First-principles data

compound & symmetry & method & result \\
\hline
Mg$_4$ZnS$_2$Se$_3$ & Imm2, No. 44 & r²SCAN & lowest zone-center optical phonon frequency (negative if imaginary) 52.68 cm-1 \\
CaGeF$_6$ & Fm$\bar{3}$m, No. 225 & TM & calculated minimum direct band gap 6.303 eV \\
HfZr$_2$Co$_3$Ni$_3$Ga$_3$ & Imm2, No. 44 & GGA-PBEsol & net spin moment 0.06 μ_B/atom \\
Ti$_6$As & P$\bar{3}$1m, No. 162 & HSE & calculated VBM–CBM gap 0.00 eV \\